Calculated properties

VNbCSi (R3m), -1.5% biaxial strain in the (0001) plane by r²SCAN => theoretical E<sub>gap</sub> 0.00 eV
YInTe<sub>2</sub>Cl<sub>2</sub>, isolated sheet, +4.8% biaxial strain in its plane by revPBE (remark: doubtful) => EA 4.02 eV